Computed values

Formula	Symmetry	Case	Functional	Result	lab value
Li5CuSi2	No. 115	-	r2SCAN	volumetric mass density 2.39 g/cc; energy relative to competing phases 37 meV per atom; energy of cohesion 2.88 eV per atom; DOS at the Fermi level 0.28 per eV per atom	-
LuAg2Si2	No. 139	-	r2SCAN	volumetric mass density 8.30 g/cc; energy relative to competing phases 40 meV per atom; energy of cohesion 4.20 eV per atom; DOS at the Fermi level 0.18 per eV per atom	-
MgH2	Pa-3	-	r2SCAN+rVV10	volumetric mass density 1.60 g/cc; energy relative to competing phases 33 meV per atom; energy of cohesion 2.41 eV per atom	MgH2 (P42/mnm): density 1.45 g/cm³, cohesive energy 658.3 kJ/mol (298 K)
Sr2RhPtH6	No. 225	-	PBEsol	volumetric mass density 7.43 g/cc; DOS at the Fermi level 0.14 per eV per atom	-
Rb2H2TeSe	Pm	-	r2SCAN+rVV10	volumetric mass density 3.88 g/cc; energy relative to competing phases 30 meV per atom; energy of cohesion 2.66 eV per atom	-
Li2PoO3	P-1	no spin	r2SCAN	volumetric mass density 6.00 g/cc; energy of cohesion 3.85 eV per atom	-
CuTiS2	No. 6	-	r2SCAN+rVV10	volumetric mass density 4.40 g/cc; energy of cohesion 4.89 eV per atom; DOS at the Fermi level 0.199 per eV per atom	-
Cs2H(SH)	No. 87	-	r2SCAN+rVV10	volumetric mass density 3.83 g/cc; energy relative to competing phases 75 meV per atom; energy of cohesion 2.55 eV per atom	-